When Li$_{2}$NiTiS$_{4}$ (space group No. 10) is calculated with rSCAN (remark: doubtful: it includes the strain energy of another functional's geometry), the formation energy from the elements is -1.24 eV per atom.

We ran DFT-PBE on NiMn2S4 (space group Fd-3m) and found that its average volume per atom is 15.8 Å³/atom.

When Ba$_{2}$TiSnO$_{6}$ (space group No. 123) is calculated with DFT-PBEsol (remark: doubtful), the hole effective mass (harmonic mean over directions) is 1.093 mₑ.

When Ba$_{2}$ScNbO$_{6}$ (space group No. 123) is calculated with DFT (LDA) (remark: doubtful: it includes the strain energy of another functional's geometry), the formation energy from the elements is -3.60 eV per atom.

When LiSbO$_{2}$ (space group No. 15) is calculated with DFT-PBEsol, the ρ is 5.369 g/cm3, the mean nearest-neighbour distance is 2.301 Å, the a-axis length is 10.51 Å, the unit-cell edge length b is 3.333 Å, the c-axis length is 5.774 Å and the interaxial angle β in the conventional cell is 100.5 degrees.

When shandite-type Co$_{3}$InSnS$_{2}$ (+0.75% shear deformation between [11-20] and [0001]) is calculated with DFT-PBEsol, the E$_{strain}$ is 0.171 meV per atom and the shear component of the stress tensor is 0.469 GPa.

When a 2D slab of BiInSe$_{2}$Te is calculated with WC, the computed E$_{g}$ is 0.00 eV.

We ran DFT-PBE on MgAl$_{2}$N$_{2}$ (space group No. 166) and found that its computed minimum direct energy gap is 1.733 eV.

When wurtzite aluminum nitride (uniaxial strain ε = -1.5% along [11-20]) is calculated with MEAM (force field), the E$_{strain}$ is 1.472 meV per atom and the uniaxial stress σ (positive in tension) is -3.117 GPa.

We ran DFT-PBEsol on Sn$_{2}$HfSiO$_{8}$ (space group No. 35) and found that its computed minimum direct energy gap is 2.040 eV.

We ran DFT-PBE on WMo$_{3}$S$_{4}$Te$_{4}$ (space group No. 6) (-3% (001) biaxial strain) (remark: doubtful) and found that its effective mass of electrons is 0.52 mₑ.

As measured, ZnSe (P63mc) has a band gap of 2.8 eV (wurtzite, 300 K, direct). When wurtzite ZnSe (space group P63mc) is calculated with GW (G₀W₀@PBE), the computed E$_{g}$ is 2.15 eV.